amorphous TiO2, reaction Ti-O + H2 → Ti-H + H-O of one molecule with one Ti-O bond, at one 2.22 Å bond picked as typical, with the attacked Ti bonded to 6 O, and the leaving O to 4 Ti at angles of 101°, 109° and 141° to the bond
functional: r2SCAN+rVV10
remark: a learned potential made the glass; other bonds change too; reducing the cations instead may be far more favourable; includes a lasting rearrangement of the glass
zero-point correction to the transition-state energy (relative to the free gas and the empty glass): 0.14 eV
zero-point correction to the reaction energy (from the free gas and the empty glass): 0.24 eV

bare TiN (100) substrate, surface Ti atom (bonded to 5 N, and to O of the adsorbate; level with the adsorbate-free surface's top heavy atom; one of 3 alike) beside reacted MeSO3H (split into CH3O2S (on Ti) and OH (on Ti)), adsorption density 0.86 nm⁻²
functional: PBEsol ΔSCF on r2SCAN+rVV10 geometries
remark: its lab check passed, but had no case like this; other products may be lower
core-level Ti 2p3/2 binding-energy shift (relative to the substrate's own line): 0.36 eV

one CO molecule on suspended single-layer h-BN with a tetravacancy (one N plus its three neighbors) whose 6 edge atoms are substituted with O
functional: r2SCAN+rVV10
remark: r2SCAN+rVV10 missed its lab check on the few such cases measured
energy relative to the free gas (at the transition state for passing through): 0.57 eV
adsorption energy (in its physisorption well, negative if bound): -0.170 eV
barrier to pass through the sheet from its physisorption well: 0.74 eV

reaction Ir(acac)(CO)2* + H* → Ir(CO)2* + Hacac* on Al/Ir-terminated IrAl(110), Hacac: acetylacetone (enol), acac: acetylacetonate
functional: optB88-vdW//rev-vdW-DF2
remark: this method puts whole depositions too far uphill
reaction energy (each species adsorbed separately): 0.00 eV

reaction Si(CH3)2(N(C(CH3)(NCH3))(CH3))* → Me-amd* + Si(CH3)2* on Ni(111), Me-amd: N,N'-dimethylacetamidinate
functional: harmonic transition-state theory on rev-vdW-DF2
remark: this method missed its lab check on barriers
log10 of the forward rate constant in s⁻¹ (200 °C): 10.3
log10 of the forward rate constant in s⁻¹ (300 °C): 10.9
log10 of the forward rate constant in s⁻¹ (400 °C): 11.2
log10 of the backward rate constant in s⁻¹ (300 °C, per site at unit coverages): 9.1

loss of one O atom from adsorbed MoO2Cl2 to the Mo(110) surface, leaving MoOCl2* and O*, at a hydrogen precoverage of 10.7 atoms per nm², surface cell area 1.12 nm²
functional: RPBE//rev-vdW-DF2
remark: the layer rearranges into a higher form than its reference, and a lower one may exist
energy of the transition state relative to the gas-phase reactant: -1.73 eV
energy of the transition state less that on the clean surface, both relative to the gas: 1.08 eV

C6H5O2⁻(aq), singlet, protonated at phenolic O; ligand, in any protonation state: catecholate
functional: B3LYP-D4/C-PCM with no outer waters
highest harmonic wavenumber: 3548 cm-1

tetragonal P42/nmc HfO2 with Ti substituting 12.5% of the cations, epitaxially strained to the (001) plane of the polar phase at 0% biaxial strain, in its own lowest-energy orientation, single Hf28Ti4O64 SQS
functional: DFT (PBEsol)
remark: not checked against measurements; the tetragonal cell is distorted, and is tetragonal only on average
mean optical permittivity: 5.32